First-principles data

| Crystal | System | Theory | Principal ¹³C hyperfine value (smallest in size) [MHz] | Principal ¹³C hyperfine value (middle in size) [MHz] | Principal ¹³C hyperfine value (largest in size) [MHz] | Core-polarization part of the isotropic ¹³C hyperfine coupling [MHz] |
|---|---|---|---|---|---|---|
| 4H-CSi | interstitial oxygen, 4H polytype, charge +1, spin 1/2, about Cs symmetry, nucleus: C with 4 Si at 1.85 to 1.90 Å, 2.78 Å from the atom with the most spin, mean of 2 alike | HSE06 | 15.7 | 15.7 | 26.0 | -3.01 |